Relaxed structures from a DFT study of these cases:
- a 2-atom Al cluster on bare RuAl(110)
- a single Al adatom on bare RuAl(110)
- a 3-atom Al cluster on bare RuAl(110)
- a 4-atom Al cluster on bare RuAl(110)
- a 5-atom Al cluster on bare RuAl(110)
- a 6-atom Al cluster on bare RuAl(110)

They can include metastable forms and reference structures, such as a clean host or a free molecule. Learned potentials proposed many of the starting structures, and made any amorphous part.

A slab (Al33Ru32), relaxed in PBEsol with the first 32 atoms held:
65
Lattice="11.9071 0 0 -5.9535 8.4196 0 0 0 24.8" pbc="T T F"
Al 1.488 0 2
Al 4.465 0 2
Al 7.442 0 2
Al 10.419 0 2
Ru 0 2.105 2
Ru 2.977 2.105 2
Ru 5.954 2.105 2
Ru 8.93 2.105 2
Al -1.488 4.21 2
Al 1.488 4.21 2
Al 4.465 4.21 2
Al 7.442 4.21 2
Ru -2.977 6.315 2
Ru 0 6.315 2
Ru 2.977 6.315 2
Ru 5.954 6.315 2
Ru 0 0 4.105
Ru 2.977 0 4.105
Ru 5.954 0 4.105
Ru 8.93 0 4.105
Al -1.488 2.105 4.105
Al 1.488 2.105 4.105
Al 4.465 2.105 4.105
Al 7.442 2.105 4.105
Ru -2.977 4.21 4.105
Ru 0 4.21 4.105
Ru 2.977 4.21 4.105
Ru 5.954 4.21 4.105
Al -4.465 6.315 4.105
Al -1.488 6.315 4.105
Al 1.488 6.315 4.105
Al 4.465 6.315 4.105
Al 1.498 0 6.17
Al 4.466 0 6.187
Al 7.432 0 6.171
Al 10.419 0 6.221
Ru 0 2.106 6.196
Ru 2.979 2.103 6.189
Ru 5.952 2.103 6.188
Ru 8.93 2.106 6.196
Al -1.489 4.215 6.179
Al 1.489 4.21 6.183
Al 4.465 4.204 6.179
Al 7.443 4.21 6.183
Ru -2.975 6.317 6.188
Ru -0.002 6.316 6.189
Ru 2.977 6.314 6.196
Ru 5.954 6.314 6.196
Ru 0.064 0 8.307
Ru 2.97 0 8.261
Ru 5.96 0 8.262
Ru 8.867 0 8.307
Al -1.489 2.106 8.271
Al 1.494 2.121 8.314
Al 4.465 2.094 8.304
Al 7.436 2.121 8.314
Ru -2.972 4.219 8.258
Ru -0.005 4.219 8.257
Ru 2.982 4.2 8.258
Ru 5.949 4.2 8.257
Al -1.489 6.326 8.305
Al 1.483 6.298 8.314
Al 4.465 6.313 8.27
Al 7.448 6.299 8.314
Al 10.419 0 10.129

A slab (Al33Ru32, net moment 0.3 μB), relaxed in r2SCAN+rVV10 with the first 32 atoms held:
65
Lattice="11.9071 0 0 -5.9535 8.4196 0 0 0 24.8" pbc="T T F"
Al 1.488 0 2
Al 4.465 0 2
Al 7.442 0 2
Al 10.419 0 2
Ru 0 2.105 2
Ru 2.977 2.105 2
Ru 5.954 2.105 2
Ru 8.93 2.105 2
Al -1.488 4.21 2
Al 1.488 4.21 2
Al 4.465 4.21 2
Al 7.442 4.21 2
Ru -2.977 6.315 2
Ru 0 6.315 2
Ru 2.977 6.315 2
Ru 5.954 6.315 2
Ru 0 0 4.105
Ru 2.977 0 4.105
Ru 5.954 0 4.105
Ru 8.93 0 4.105
Al -1.488 2.105 4.105
Al 1.488 2.105 4.105
Al 4.465 2.105 4.105
Al 7.442 2.105 4.105
Ru -2.977 4.21 4.105
Ru 0 4.21 4.105
Ru 2.977 4.21 4.105
Ru 5.954 4.21 4.105
Al -4.465 6.315 4.105
Al -1.488 6.315 4.105
Al 1.488 6.315 4.105
Al 4.465 6.315 4.105
Al 1.501 0 6.173
Al 4.465 0 6.182
Al 7.43 0 6.173
Al 10.419 0 6.221
Ru 0.001 2.107 6.201
Ru 2.98 2.103 6.193
Ru 5.95 2.103 6.193
Ru 8.929 2.107 6.201
Al -1.488 4.214 6.188
Al 1.488 4.21 6.191
Al 4.465 4.206 6.188
Al 7.442 4.21 6.191
Ru -2.973 6.316 6.193
Ru -0.003 6.316 6.193
Ru 2.976 6.313 6.201
Ru 5.955 6.313 6.201
Ru 0.063 0 8.326
Ru 2.987 0 8.286
Ru 5.944 0 8.286
Ru 8.868 0 8.326
Al 1.5 2.115 8.296
Al 4.465 2.107 8.29
Al 7.431 2.115 8.296
Al 10.419 2.098 8.262
Ru -2.976 4.216 8.287
Ru -0.001 4.216 8.287
Ru 2.978 4.204 8.287
Ru 5.952 4.204 8.287
Al -4.454 6.304 8.296
Al -1.488 6.313 8.29
Al 1.477 6.304 8.296
Al 4.465 6.322 8.262
Al 10.419 0 10.143

A slab (Al33Ru32), relaxed in RPBE with the first 32 atoms held:
65
Lattice="11.9071 0 0 -5.9535 8.4196 0 0 0 24.8" pbc="T T F"
Al 1.488 0 2
Al 4.465 0 2
Al 7.442 0 2
Al 10.419 0 2
Ru 0 2.105 2
Ru 2.977 2.105 2
Ru 5.954 2.105 2
Ru 8.93 2.105 2
Al -1.488 4.21 2
Al 1.488 4.21 2
Al 4.465 4.21 2
Al 7.442 4.21 2
Ru -2.977 6.315 2
Ru 0 6.315 2
Ru 2.977 6.315 2
Ru 5.954 6.315 2
Ru 0 0 4.105
Ru 2.977 0 4.105
Ru 5.954 0 4.105
Ru 8.93 0 4.105
Al -1.488 2.105 4.105
Al 1.488 2.105 4.105
Al 4.465 2.105 4.105
Al 7.442 2.105 4.105
Ru -2.977 4.21 4.105
Ru 0 4.21 4.105
Ru 2.977 4.21 4.105
Ru 5.954 4.21 4.105
Al -4.465 6.315 4.105
Al -1.488 6.315 4.105
Al 1.488 6.315 4.105
Al 4.465 6.315 4.105
Al 1.498 0 6.228
Al 4.465 0 6.242
Al 7.432 0 6.229
Ru 0 2.103 6.249
Ru 2.979 2.105 6.24
Ru 5.952 2.105 6.24
Ru 8.93 2.103 6.249
Al -1.488 4.213 6.237
Al 1.489 4.21 6.242
Al 4.465 4.207 6.237
Al 7.442 4.21 6.242
Ru -2.975 6.315 6.24
Ru -0.002 6.315 6.24
Ru 2.977 6.316 6.249
Ru 5.954 6.316 6.249
Al 10.419 0 6.281
Ru 0.063 0 8.437
Ru 2.976 0 8.38
Ru 5.955 0 8.381
Ru 8.868 0 8.437
Al 1.498 2.12 8.414
Al 4.465 2.098 8.404
Al 7.432 2.12 8.414
Al 10.419 2.098 8.371
Ru -2.971 4.216 8.378
Ru -0.006 4.216 8.378
Ru 2.983 4.204 8.378
Ru 5.947 4.204 8.378
Al -4.455 6.3 8.414
Al -1.488 6.322 8.404
Al 1.479 6.299 8.414
Al 4.465 6.322 8.371
Al 10.419 0 10.305

A slab (Al34Ru32), relaxed in PBEsol with the first 32 atoms held:
66
Lattice="11.9071 0 0 -5.9535 8.4196 0 0 0 24.8" pbc="T T F"
Al 1.488 0 2
Al 4.465 0 2
Al 7.442 0 2
Al 10.419 0 2
Ru 0 2.105 2
Ru 2.977 2.105 2
Ru 5.954 2.105 2
Ru 8.93 2.105 2
Al -1.488 4.21 2
Al 1.488 4.21 2
Al 4.465 4.21 2
Al 7.442 4.21 2
Ru -2.977 6.315 2
Ru 0 6.315 2
Ru 2.977 6.315 2
Ru 5.954 6.315 2
Ru 0 0 4.105
Ru 2.977 0 4.105
Ru 5.954 0 4.105
Ru 8.93 0 4.105
Al -1.488 2.105 4.105
Al 1.488 2.105 4.105
Al 4.465 2.105 4.105
Al 7.442 2.105 4.105
Ru -2.977 4.21 4.105
Ru 0 4.21 4.105
Ru 2.977 4.21 4.105
Ru 5.954 4.21 4.105
Al -4.465 6.315 4.105
Al -1.488 6.315 4.105
Al 1.488 6.315 4.105
Al 4.465 6.315 4.105
Al 1.461 0 6.206
Al 4.493 0 6.206
Al 7.438 0.001 6.173
Al 10.422 -0.001 6.173
Ru -0.006 2.111 6.192
Ru 2.977 2.098 6.204
Ru 5.96 2.111 6.192
Ru 8.931 2.096 6.19
Al -1.494 4.207 6.178
Al 1.494 4.213 6.179
Al 4.46 4.213 6.179
Al 7.448 4.207 6.179
Ru -2.977 6.322 6.204
Ru 0.006 6.309 6.192
Ru 2.976 6.324 6.19
Ru 5.948 6.309 6.192
Ru 8.93 0 8.243
Ru 0 4.21 8.25
Ru 5.953 4.21 8.25
Ru 2.977 0 8.329
Ru 6.011 0 8.344
Ru 11.851 0 8.344
Al 1.464 2.119 8.268
Al 4.489 2.119 8.269
Al 7.451 2.116 8.318
Al 10.41 2.113 8.319
Ru -2.974 4.207 8.257
Ru 2.976 4.213 8.257
Al -1.464 6.301 8.268
Al 1.497 6.305 8.319
Al 4.455 6.306 8.317
Al 7.418 6.298 8.269
Al 1.443 0.001 10.186
Al -1.442 8.418 10.185

A slab (Al34Ru32, net moment 1.4 μB), relaxed in r2SCAN+rVV10 with the first 32 atoms held:
66
Lattice="11.9071 0 0 -5.9535 8.4196 0 0 0 24.8" pbc="T T F"
Al 1.488 0 2
Al 4.465 0 2
Al 7.442 0 2
Al 10.419 0 2
Ru 0 2.105 2
Ru 2.977 2.105 2
Ru 5.954 2.105 2
Ru 8.93 2.105 2
Al -1.488 4.21 2
Al 1.488 4.21 2
Al 4.465 4.21 2
Al 7.442 4.21 2
Ru -2.977 6.315 2
Ru 0 6.315 2
Ru 2.977 6.315 2
Ru 5.954 6.315 2
Ru 0 0 4.105
Ru 2.977 0 4.105
Ru 5.954 0 4.105
Ru 8.93 0 4.105
Al -1.488 2.105 4.105
Al 1.488 2.105 4.105
Al 4.465 2.105 4.105
Al 7.442 2.105 4.105
Ru -2.977 4.21 4.105
Ru 0 4.21 4.105
Ru 2.977 4.21 4.105
Ru 5.954 4.21 4.105
Al -4.465 6.315 4.105
Al -1.488 6.315 4.105
Al 1.488 6.315 4.105
Al 4.465 6.315 4.105
Al 1.461 0 6.21
Al 4.493 0 6.21
Al 7.44 0.001 6.176
Al 10.421 0 6.177
Ru -0.006 2.111 6.196
Ru 2.977 2.098 6.21
Ru 5.959 2.111 6.196
Ru 8.931 2.097 6.192
Al -1.493 4.207 6.185
Al 1.493 4.213 6.185
Al 4.46 4.213 6.185
Al 7.447 4.207 6.186
Ru -2.977 6.322 6.21
Ru 0.006 6.309 6.196
Ru 2.976 6.323 6.192
Ru 5.948 6.309 6.196
Ru 8.93 0 8.266
Al 1.463 2.117 8.256
Al 4.49 2.117 8.256
Al 7.452 2.115 8.3
Al 10.409 2.113 8.301
Ru -2.975 4.207 8.285
Ru 0 4.21 8.28
Ru 2.976 4.213 8.284
Ru 5.953 4.21 8.28
Al -1.463 6.304 8.256
Al 1.499 6.306 8.301
Al 4.454 6.306 8.3
Al 7.417 6.302 8.256
Ru 2.977 0 8.352
Ru 6.013 0 8.368
Ru 11.849 0 8.367
Al 1.442 0.001 10.192
Al 4.512 -0.001 10.192

A slab (Al34Ru32), relaxed in RPBE with the first 32 atoms held:
66
Lattice="11.9071 0 0 -5.9535 8.4196 0 0 0 24.8" pbc="T T F"
Al 1.488 0 2
Al 4.465 0 2
Al 7.442 0 2
Al 10.419 0 2
Ru 0 2.105 2
Ru 2.977 2.105 2
Ru 5.954 2.105 2
Ru 8.93 2.105 2
Al -1.488 4.21 2
Al 1.488 4.21 2
Al 4.465 4.21 2
Al 7.442 4.21 2
Ru -2.977 6.315 2
Ru 0 6.315 2
Ru 2.977 6.315 2
Ru 5.954 6.315 2
Ru 0 0 4.105
Ru 2.977 0 4.105
Ru 5.954 0 4.105
Ru 8.93 0 4.105
Al -1.488 2.105 4.105
Al 1.488 2.105 4.105
Al 4.465 2.105 4.105
Al 7.442 2.105 4.105
Ru -2.977 4.21 4.105
Ru 0 4.21 4.105
Ru 2.977 4.21 4.105
Ru 5.954 4.21 4.105
Al -4.465 6.315 4.105
Al -1.488 6.315 4.105
Al 1.488 6.315 4.105
Al 4.465 6.315 4.105
Al 7.437 0 6.231
Al 10.424 0 6.232
Ru -0.005 2.11 6.244
Ru 5.959 2.11 6.244
Ru 8.93 2.097 6.238
Al -1.495 4.208 6.237
Al 1.495 4.212 6.238
Al 4.458 4.212 6.237
Al 7.449 4.208 6.238
Ru 0.006 6.31 6.244
Ru 2.977 6.323 6.238
Ru 5.948 6.31 6.244
Al 1.46 0 6.268
Al 4.494 0 6.268
Ru 2.977 2.093 6.255
Ru -2.977 6.327 6.255
Ru 8.93 0 8.355
Al 1.462 2.112 8.368
Al 4.492 2.112 8.368
Al 7.456 2.118 8.416
Al 10.405 2.117 8.416
Ru -2.976 4.213 8.38
Ru 0 4.21 8.368
Ru 2.977 4.206 8.38
Ru 5.953 4.21 8.368
Al -1.462 6.308 8.368
Al 1.502 6.303 8.416
Al 4.451 6.303 8.416
Al 7.416 6.308 8.368
Ru 2.977 0 8.454
Ru 6.013 0 8.485
Ru 11.848 0 8.485
Al 1.448 0 10.367
Al 4.506 0 10.367

A slab (Al35Ru32), relaxed in PBEsol with the first 32 atoms held:
67
Lattice="11.9071 0 0 -5.9535 8.4196 0 0 0 24.8" pbc="T T F"
Al 1.488 0 2
Al 4.465 0 2
Al 7.442 0 2
Al 10.419 0 2
Ru 0 2.105 2
Ru 2.977 2.105 2
Ru 5.954 2.105 2
Ru 8.93 2.105 2
Al -1.488 4.21 2
Al 1.488 4.21 2
Al 4.465 4.21 2
Al 7.442 4.21 2
Ru -2.977 6.315 2
Ru 0 6.315 2
Ru 2.977 6.315 2
Ru 5.954 6.315 2
Ru 0 0 4.105
Ru 2.977 0 4.105
Ru 5.954 0 4.105
Ru 8.93 0 4.105
Al -1.488 2.105 4.105
Al 1.488 2.105 4.105
Al 4.465 2.105 4.105
Al 7.442 2.105 4.105
Ru -2.977 4.21 4.105
Ru 0 4.21 4.105
Ru 2.977 4.21 4.105
Ru 5.954 4.21 4.105
Al -4.465 6.315 4.105
Al -1.488 6.315 4.105
Al 1.488 6.315 4.105
Al 4.465 6.315 4.105
Al 1.488 0 6.177
Al 4.446 0 6.208
Al 7.442 0 6.188
Al 10.438 0 6.208
Ru 0.004 2.106 6.19
Ru 2.973 2.106 6.19
Ru 5.948 2.1 6.197
Ru 8.936 2.1 6.196
Al -1.488 4.21 6.176
Al 1.488 4.21 6.179
Al 4.465 4.21 6.175
Al 7.442 4.21 6.18
Ru -2.981 6.314 6.19
Ru -0.005 6.32 6.197
Ru 2.982 6.32 6.197
Ru 5.958 6.314 6.19
Ru 0.045 0 8.335
Ru 2.932 0 8.335
Ru 5.959 0.001 8.35
Al -1.464 2.119 8.272
Al 1.488 2.124 8.337
Al 4.441 2.119 8.272
Al 7.443 2.143 8.261
Ru -2.972 4.209 8.253
Ru -0.004 4.21 8.253
Ru 2.982 4.211 8.252
Ru 5.949 4.209 8.252
Al -1.512 6.3 8.272
Al 1.488 6.276 8.261
Al 4.49 6.301 8.272
Al 7.442 6.296 8.337
Ru 8.925 0 8.35
Al 4.394 0 10.2
Al 7.442 0 10.219
Al 10.49 0 10.2

A slab (Al35Ru32), relaxed in PBEsol with the first 32 atoms held:
67
Lattice="11.9071 0 0 -5.9535 8.4196 0 0 0 24.8" pbc="T T F"
Al 1.488 0 2
Al 4.465 0 2
Al 7.442 0 2
Al 10.419 0 2
Ru 0 2.105 2
Ru 2.977 2.105 2
Ru 5.954 2.105 2
Ru 8.93 2.105 2
Al -1.488 4.21 2
Al 1.488 4.21 2
Al 4.465 4.21 2
Al 7.442 4.21 2
Ru -2.977 6.315 2
Ru 0 6.315 2
Ru 2.977 6.315 2
Ru 5.954 6.315 2
Ru 0 0 4.105
Ru 2.977 0 4.105
Ru 5.954 0 4.105
Ru 8.93 0 4.105
Al -1.488 2.105 4.105
Al 1.488 2.105 4.105
Al 4.465 2.105 4.105
Al 7.442 2.105 4.105
Ru -2.977 4.21 4.105
Ru 0 4.21 4.105
Ru 2.977 4.21 4.105
Ru 5.954 4.21 4.105
Al -4.465 6.315 4.105
Al -1.488 6.315 4.105
Al 1.488 6.315 4.105
Al 4.465 6.315 4.105
Al 4.499 4.21 6.137
Al 7.409 4.21 6.138
Al 1.489 0.001 6.179
Al 10.418 0.001 6.179
Ru 0 2.113 6.216
Ru 2.981 2.109 6.198
Ru 5.953 2.095 6.189
Ru 8.925 2.109 6.198
Al -1.478 4.21 6.223
Al 1.478 4.21 6.223
Ru -2.981 6.311 6.197
Ru 0 6.306 6.215
Ru 2.982 6.311 6.197
Ru 5.954 6.324 6.189
Al -1.489 8.418 6.179
Al 1.489 8.418 6.179
Ru 3.102 4.21 8.249
Ru 8.807 4.21 8.249
Ru 0.002 0.02 8.255
Ru 2.976 0 8.251
Ru 8.93 0.001 8.251
Al 1.517 2.118 8.29
Al 4.489 2.075 8.324
Al 7.417 2.075 8.324
Al 10.391 2.116 8.29
Ru 5.953 4.21 8.26
Al -1.518 6.304 8.29
Al 1.517 6.305 8.289
Al 4.489 6.346 8.324
Al 7.418 6.343 8.324
Ru -0.001 8.4 8.256
Ru 0 4.211 8.483
Al -1.811 4.213 10.209
Al 1.812 4.214 10.208
Al 0 4.25 12.026

A slab (Al35Ru32, net moment 1.9 μB), relaxed in r2SCAN+rVV10 with the first 32 atoms held:
67
Lattice="11.9071 0 0 -5.9535 8.4196 0 0 0 24.8" pbc="T T F"
Al 1.488 0 2
Al 4.465 0 2
Al 7.442 0 2
Al 10.419 0 2
Ru 0 2.105 2
Ru 2.977 2.105 2
Ru 5.954 2.105 2
Ru 8.93 2.105 2
Al -1.488 4.21 2
Al 1.488 4.21 2
Al 4.465 4.21 2
Al 7.442 4.21 2
Ru -2.977 6.315 2
Ru 0 6.315 2
Ru 2.977 6.315 2
Ru 5.954 6.315 2
Ru 0 0 4.105
Ru 2.977 0 4.105
Ru 5.954 0 4.105
Ru 8.93 0 4.105
Al -1.488 2.105 4.105
Al 1.488 2.105 4.105
Al 4.465 2.105 4.105
Al 7.442 2.105 4.105
Ru -2.977 4.21 4.105
Ru 0 4.21 4.105
Ru 2.977 4.21 4.105
Ru 5.954 4.21 4.105
Al -4.465 6.315 4.105
Al -1.488 6.315 4.105
Al 1.488 6.315 4.105
Al 4.465 6.315 4.105
Al 1.488 0 6.175
Al 4.444 0 6.21
Al 7.442 0 6.187
Al 10.44 0 6.21
Ru 0.004 2.108 6.192
Ru 2.973 2.108 6.192
Ru 5.947 2.1 6.202
Ru 8.937 2.1 6.202
Al -1.488 4.21 6.185
Al 1.488 4.21 6.188
Al 4.465 4.21 6.185
Al 7.442 4.21 6.188
Ru -2.98 6.312 6.192
Ru -0.006 6.319 6.202
Ru 2.983 6.319 6.202
Ru 5.957 6.312 6.192
Al 7.442 2.137 8.247
Al 1.488 6.283 8.247
Al -1.461 2.113 8.26
Al 1.489 2.123 8.311
Al 4.438 2.113 8.26
Ru -2.972 4.208 8.28
Ru -0.005 4.212 8.28
Ru 2.982 4.212 8.28
Ru 5.949 4.208 8.28
Al -1.516 6.307 8.26
Al 4.493 6.307 8.26
Al 7.442 6.297 8.311
Ru 0.046 0 8.353
Ru 2.931 0 8.353
Ru 5.957 0 8.368
Ru 8.927 0 8.368
Al 4.397 0 10.208
Al 7.442 0 10.218
Al 10.487 0 10.208

A slab (Al35Ru32), relaxed in RPBE with the first 32 atoms held:
67
Lattice="11.9071 0 0 -5.9535 8.4196 0 0 0 24.8" pbc="T T F"
Al 1.488 0 2
Al 4.465 0 2
Al 7.442 0 2
Al 10.419 0 2
Ru 0 2.105 2
Ru 2.977 2.105 2
Ru 5.954 2.105 2
Ru 8.93 2.105 2
Al -1.488 4.21 2
Al 1.488 4.21 2
Al 4.465 4.21 2
Al 7.442 4.21 2
Ru -2.977 6.315 2
Ru 0 6.315 2
Ru 2.977 6.315 2
Ru 5.954 6.315 2
Ru 0 0 4.105
Ru 2.977 0 4.105
Ru 5.954 0 4.105
Ru 8.93 0 4.105
Al -1.488 2.105 4.105
Al 1.488 2.105 4.105
Al 4.465 2.105 4.105
Al 7.442 2.105 4.105
Ru -2.977 4.21 4.105
Ru 0 4.21 4.105
Ru 2.977 4.21 4.105
Ru 5.954 4.21 4.105
Al -4.465 6.315 4.105
Al -1.488 6.315 4.105
Al 1.488 6.315 4.105
Al 4.465 6.315 4.105
Al 1.488 0 6.238
Al 7.442 0 6.244
Ru 0.004 2.105 6.244
Ru 2.973 2.105 6.243
Ru 5.948 2.098 6.248
Ru 8.936 2.098 6.248
Al -1.488 4.21 6.234
Al 1.488 4.211 6.238
Al 4.465 4.21 6.234
Al 7.442 4.209 6.238
Ru -2.981 6.315 6.244
Ru -0.005 6.322 6.249
Ru 2.982 6.322 6.248
Ru 5.958 6.315 6.243
Al 4.446 0 6.269
Al 10.438 0 6.269
Al -1.463 2.111 8.371
Al 1.488 2.126 8.437
Al 4.44 2.111 8.371
Al 7.442 2.135 8.357
Ru -2.97 4.207 8.371
Ru -0.006 4.213 8.371
Ru 2.983 4.213 8.37
Ru 5.947 4.206 8.371
Al -1.514 6.309 8.371
Al 1.488 6.285 8.357
Al 4.491 6.309 8.371
Al 7.442 6.294 8.437
Ru 0.043 0 8.471
Ru 2.934 0 8.471
Ru 5.96 0 8.473
Ru 8.924 0 8.473
Al 4.402 0 10.381
Al 7.442 0 10.39
Al 10.483 0 10.381

A slab (Al35Ru32, net moment 0.6 μB), relaxed in r2SCAN+rVV10 with the first 32 atoms held:
67
Lattice="11.9071 0 0 -5.9535 8.4196 0 0 0 24.8" pbc="T T F"
Al 1.488 0 2
Al 4.465 0 2
Al 7.442 0 2
Al 10.419 0 2
Ru 0 2.105 2
Ru 2.977 2.105 2
Ru 5.954 2.105 2
Ru 8.93 2.105 2
Al -1.488 4.21 2
Al 1.488 4.21 2
Al 4.465 4.21 2
Al 7.442 4.21 2
Ru -2.977 6.315 2
Ru 0 6.315 2
Ru 2.977 6.315 2
Ru 5.954 6.315 2
Ru 0 0 4.105
Ru 2.977 0 4.105
Ru 5.954 0 4.105
Ru 8.93 0 4.105
Al -1.488 2.105 4.105
Al 1.488 2.105 4.105
Al 4.465 2.105 4.105
Al 7.442 2.105 4.105
Ru -2.977 4.21 4.105
Ru 0 4.21 4.105
Ru 2.977 4.21 4.105
Ru 5.954 4.21 4.105
Al -4.465 6.315 4.105
Al -1.488 6.315 4.105
Al 1.488 6.315 4.105
Al 4.465 6.315 4.105
Al 4.502 4.21 6.137
Al 7.405 4.21 6.138
Al 1.49 0.001 6.187
Al 10.418 0.001 6.187
Ru 0 2.113 6.221
Ru 2.982 2.108 6.201
Ru 5.954 2.096 6.191
Ru 8.925 2.108 6.201
Al -1.477 4.21 6.22
Al 1.477 4.21 6.22
Ru -2.983 6.312 6.201
Ru 0 6.307 6.221
Ru 2.983 6.312 6.201
Ru 5.954 6.324 6.191
Al -1.489 8.418 6.187
Al 1.49 8.418 6.188
Ru 0.001 0.023 8.286
Ru 2.976 0 8.283
Ru 8.931 0.001 8.283
Al 1.518 2.124 8.278
Al 4.491 2.073 8.305
Al 7.415 2.074 8.305
Al 10.39 2.123 8.278
Ru 3.106 4.21 8.261
Ru 5.953 4.21 8.293
Ru 8.802 4.21 8.261
Al -1.519 6.298 8.277
Al 1.519 6.298 8.277
Al 4.491 6.347 8.305
Al 7.416 6.346 8.305
Ru 0 8.397 8.286
Ru 0 4.211 8.504
Al -1.818 4.214 10.216
Al 1.819 4.214 10.216
Al 0 4.25 12.016

A slab (Al35Ru32), relaxed in RPBE with the first 32 atoms held:
67
Lattice="11.9071 0 0 -5.9535 8.4196 0 0 0 24.8" pbc="T T F"
Al 1.488 0 2
Al 4.465 0 2
Al 7.442 0 2
Al 10.419 0 2
Ru 0 2.105 2
Ru 2.977 2.105 2
Ru 5.954 2.105 2
Ru 8.93 2.105 2
Al -1.488 4.21 2
Al 1.488 4.21 2
Al 4.465 4.21 2
Al 7.442 4.21 2
Ru -2.977 6.315 2
Ru 0 6.315 2
Ru 2.977 6.315 2
Ru 5.954 6.315 2
Ru 0 0 4.105
Ru 2.977 0 4.105
Ru 5.954 0 4.105
Ru 8.93 0 4.105
Al -1.488 2.105 4.105
Al 1.488 2.105 4.105
Al 4.465 2.105 4.105
Al 7.442 2.105 4.105
Ru -2.977 4.21 4.105
Ru 0 4.21 4.105
Ru 2.977 4.21 4.105
Ru 5.954 4.21 4.105
Al -4.465 6.315 4.105
Al -1.488 6.315 4.105
Al 1.488 6.315 4.105
Al 4.465 6.315 4.105
Al 1.49 0.002 6.237
Al 10.417 0.002 6.237
Ru 2.981 2.111 6.25
Ru 5.954 2.093 6.238
Ru 8.926 2.111 6.25
Al 4.498 4.21 6.194
Al 7.409 4.21 6.194
Ru -2.981 6.309 6.25
Ru 2.981 6.309 6.25
Ru 5.954 6.326 6.238
Al -1.49 8.418 6.237
Al 1.491 8.418 6.238
Ru 0 2.116 6.269
Al -1.478 4.21 6.282
Al 1.479 4.21 6.282
Ru 0 6.304 6.269
Ru 0.001 0.026 8.376
Ru 2.976 0 8.373
Ru 8.931 0.001 8.373
Al 1.519 2.124 8.392
Al 4.492 2.074 8.424
Al 7.414 2.074 8.424
Al 10.389 2.123 8.392
Ru 3.101 4.21 8.374
Ru 5.953 4.21 8.38
Ru 8.806 4.21 8.374
Al -1.519 6.298 8.391
Al 1.519 6.298 8.391
Al 4.493 6.347 8.424
Al 7.414 6.345 8.424
Ru 0 8.394 8.377
Ru 0 4.211 8.634
Al -1.826 4.214 10.38
Al 1.827 4.214 10.38
Al 0 4.253 12.227

A slab (Al36Ru32), relaxed in PBEsol with the first 32 atoms held:
68
Lattice="11.9071 0 0 -5.9535 8.4196 0 0 0 24.8" pbc="T T F"
Al 1.488 0 2
Al 4.465 0 2
Al 7.442 0 2
Al 10.419 0 2
Ru 0 2.105 2
Ru 2.977 2.105 2
Ru 5.954 2.105 2
Ru 8.93 2.105 2
Al -1.488 4.21 2
Al 1.488 4.21 2
Al 4.465 4.21 2
Al 7.442 4.21 2
Ru -2.977 6.315 2
Ru 0 6.315 2
Ru 2.977 6.315 2
Ru 5.954 6.315 2
Ru 0 0 4.105
Ru 2.977 0 4.105
Ru 5.954 0 4.105
Ru 8.93 0 4.105
Al -1.488 2.105 4.105
Al 1.488 2.105 4.105
Al 4.465 2.105 4.105
Al 7.442 2.105 4.105
Ru -2.977 4.21 4.105
Ru 0 4.21 4.105
Ru 2.977 4.21 4.105
Ru 5.954 4.21 4.105
Al -4.465 6.315 4.105
Al -1.488 6.315 4.105
Al 1.488 6.315 4.105
Al 4.465 6.315 4.105
Al 10.414 -0.001 6.175
Ru -0.003 2.107 6.185
Ru 2.958 2.101 6.174
Ru 5.961 2.085 6.183
Ru 8.947 2.112 6.174
Al -1.49 4.214 6.193
Al 1.494 4.213 6.184
Al 4.475 4.211 6.204
Al 7.434 4.21 6.193
Ru -2.982 6.314 6.204
Ru 0.007 6.311 6.199
Ru 2.983 6.308 6.2
Ru 5.95 6.323 6.205
Al -4.476 8.417 6.225
Al -1.508 8.41 6.173
Al 1.527 8.411 6.2
Al 7.489 2.115 8.198
Al 4.434 2.157 8.171
Ru 8.98 0 8.344
Ru 11.842 0.022 8.334
Al -1.499 2.145 8.325
Al 1.475 2.12 8.257
Ru -2.988 4.233 8.271
Ru 0.013 4.219 8.255
Ru 2.961 4.23 8.274
Al -1.487 6.287 8.298
Al 1.512 6.325 8.304
Al 7.408 6.316 8.289
Ru -0.016 8.407 8.275
Ru 3.008 0.001 8.378
Ru 5.98 4.172 8.369
Al 4.484 6.284 8.361
Al 1.428 0.028 10.183
Al 7.433 0.271 10.18
Al 4.539 0.401 10.24
Al 5.907 2.815 10.403

A slab (Al36Ru32), relaxed in PBEsol with the first 32 atoms held:
68
Lattice="11.9071 0 0 -5.9535 8.4196 0 0 0 24.8" pbc="T T F"
Al 1.488 0 2
Al 4.465 0 2
Al 7.442 0 2
Al 10.419 0 2
Ru 0 2.105 2
Ru 2.977 2.105 2
Ru 5.954 2.105 2
Ru 8.93 2.105 2
Al -1.488 4.21 2
Al 1.488 4.21 2
Al 4.465 4.21 2
Al 7.442 4.21 2
Ru -2.977 6.315 2
Ru 0 6.315 2
Ru 2.977 6.315 2
Ru 5.954 6.315 2
Ru 0 0 4.105
Ru 2.977 0 4.105
Ru 5.954 0 4.105
Ru 8.93 0 4.105
Al -1.488 2.105 4.105
Al 1.488 2.105 4.105
Al 4.465 2.105 4.105
Al 7.442 2.105 4.105
Ru -2.977 4.21 4.105
Ru 0 4.21 4.105
Ru 2.977 4.21 4.105
Ru 5.954 4.21 4.105
Al -4.465 6.315 4.105
Al -1.488 6.315 4.105
Al 1.488 6.315 4.105
Al 4.465 6.315 4.105
Al -1.477 4.193 6.143
Ru 2.937 6.316 6.143
Al 1.458 0 6.212
Al 4.508 0.018 6.207
Al 7.433 0.008 6.167
Ru -0.007 2.089 6.201
Ru 2.978 2.107 6.212
Ru 5.963 2.135 6.207
Ru 8.929 2.096 6.21
Al 1.485 4.196 6.189
Al 4.455 4.221 6.196
Al 7.448 4.215 6.241
Ru -2.936 6.326 6.17
Ru 0.002 6.306 6.182
Ru 5.951 6.312 6.197
Al 4.462 8.412 6.211
Al -4.353 6.287 8.145
Ru -0.04 4.182 8.246
Al 4.285 6.334 8.166
Ru 2.983 0.049 8.295
Ru 8.85 0.017 8.265
Al 1.425 2.09 8.312
Al 4.525 2.139 8.3
Al 7.422 2.185 8.328
Ru -2.844 4.176 8.306
Ru 2.949 4.171 8.278
Al -1.451 6.332 8.277
Al 1.467 6.263 8.304
Ru 6.037 0.005 8.352
Al 10.433 2.015 8.356
Ru 5.874 4.326 8.432
Ru 5.92 8.304 8.466
Al 4.503 0.005 10.177
Al 7.634 4.421 10.178
Al 5.76 6.288 10.207
Al -4.313 8.159 10.26
